## Si(100)-2×1 with the dangling bond of every dimer atom saturated by one H, etch step H2O2(g) → H2O (near the surface, with no covalent bond to it) + O (on a further Si and its neighbour Si), with the surface's Si-Si parted (the first reaction of H2O2 near the Si-Si dimer bond of (*Si)2(*SiH)SiH; biaxially strained by +2%), simulation cell of 1.23 nm²
transition-state theory on HSE06-D3(BJ)//r2SCAN+rVV10 results
remark: r2SCAN+rVV10 missed its lab check on barriers; another bond may react more easily
log10 of the reaction rate per free site in s⁻¹ from the gas phase at 1 Torr and 25 °C: -13.4
log10 of the reaction rate per free site in s⁻¹ from the gas phase at 1 Torr and 250 °C: -6.6
log10 of the reaction rate per free site in s⁻¹ from the gas phase at 1 Torr and 600 °C: -2.9
log10 of the rate constant in s⁻¹ for reaction from the adsorbed state at 25 °C: -7.7
log10 of the rate constant in s⁻¹ for reaction from the adsorbed state at 250 °C: 0.5
log10 of the rate constant in s⁻¹ for reaction from the adsorbed state at 600 °C: 5.0

## α-cristobalite SiO2(101) surface with a single-silanol density of 4.9 nm⁻², reaction O-Ru(C5H5)* + N2H4 → O-Ru(NHNH2)* + CpH (co-reactant's ligand exchange; following O-H* + RuCp2 → O-Ru(C5H5)* + CpH; the grafted Ru is bonded to one O and one OH of the surface), A = 1.63 nm² per surface cell
transition-state theory on ωB97M-V//r2SCAN+rVV10 results
remark: r2SCAN+rVV10 missed its lab check on barriers; a spin crossing wasn't calculated; the products lie above the transition state
log10 of the reaction rate per free site in s⁻¹ from the gas at 1 Torr and 300 °C: -0.1
log10 of the reaction rate per free site in s⁻¹ from the gas at 1 Torr and 400 °C: 0.2
log10 of the rate constant in s⁻¹ from the adsorbed state at 100 °C: -7.4
log10 of the rate constant in s⁻¹ from the adsorbed state at 200 °C: -3.0
log10 of the rate constant in s⁻¹ from the adsorbed state at 300 °C: -0.1
log10 of the rate constant in s⁻¹ from the adsorbed state at 400 °C: 2.0